Computed values

formula & space group & system & method & remark & formation enthalpy [eV] \\
\hline
Pb5S2Se2Te & Cm & neutral sulfur antisite on the selenium site (site 2 of 2), relative to the pure elements, supercell of 30 atoms & r2SCAN+rVV10 & doubtful: it includes the strain energy of another functional's geometry & -0.02 \\
Cs2Hg3Se4 & C2/m & neutral cesium self-interstitial, relative to the pure elements, supercell of 36 atoms & DFT-r2SCAN & doubtful: it includes the strain energy of another functional's geometry & 0.85 \\
La2Pd3AuSb4 & P-4m2 & neutral antimony vacancy (site 1 of 3), relative to the pure elements, supercell of 30 atoms & DFT-r2SCAN & doubtful: the cell's symmetry or starting geometry may have kept it from a lower structure & 0.97 \\
Ga5Al3N6As2 & P3m1 & neutral As-on-Ga antisite (site 5 of 5), 48-atom cell, from the pure elements & DFT-HSE06 & doubtful: it includes the strain energy of another functional's geometry & 3.24 \\
HgZn4S4Se & Cm & neutral sulfur vacancy (site 1 of 4), relative to the pure elements, supercell of 30 atoms & DFT-r2SCAN & - & 3.96 \\
Ni5Si3 & P63/mcm & neutral nickel vacancy (5-fold site), nickel-rich, 32 atoms/cell & MACE-MPA-0 (machine-learned potential) & - & 0.94 \\
Sn5S8Se2 & P-3m1 & neutral sulfur antisite on the selenium site, relative to the pure elements, supercell of 45 atoms & PET-OMat-S+D3(BJ) (machine-learned potential) & - & -0.35 \\
Hf5S8Se2 & P3m1 & neutral selenium vacancy (site 2 of 2), relative to the pure elements, supercell of 45 atoms & r2SCAN+D3(BJ)-ATM & - & 3.86 \\
ScAl2N3 & Cm & neutral N vacancy (site 1 of 6), 36-atom cell, from the pure elements & DFT-r2SCAN & - & 4.59 \\
Ga5AlPSb5 & P1 & neutral phosphorus antisite on the gallium site (site 4 of 5), relative to the pure elements, supercell of 24 atoms & r2SCAN+SOC & doubtful & 2.01 \\
Ti2Pd3Te8Se2 & P3m1 & neutral tellurium antisite on the palladium site (site 3 of 3), relative to the pure elements, supercell of 45 atoms & rVV10 & - & 1.37 \\
SrHfCu4Al2 & P-6m2 & neutral hafnium antisite on the copper site (11-fold site), relative to the pure elements, supercell of 32 atoms & DFT-PBEsol & - & 1.82 \\
Mg2Pt9Sn & P4/mmm & neutral platinum vacancy (site 1 of 4), relative to the pure elements, supercell of 24 atoms & vdW-DF-cx & doubtful: it includes the strain energy of another functional's geometry & 1.26 \\
Ga3Al3PAs5 & Pmm2 & neutral phosphorus antisite on the aluminum site (site 1 of 2), relative to the pure elements, supercell of 24 atoms & WC & doubtful: it includes the strain energy of another functional's geometry & 2.67 \\
AgAl6 & I4/mmm & neutral aluminum vacancy (site 3 of 3), silver-rich, 35 atoms/cell & MS-PBEl & - & 0.66 \\
Cd3Zn5S4Se4 & P3m1 & neutral selenium antisite on the sulfur site (site 1 of 4), relative to the pure elements, supercell of 48 atoms & r2SCAN+D3(BJ) & doubtful: it includes the strain energy of another functional's geometry & 0.17 \\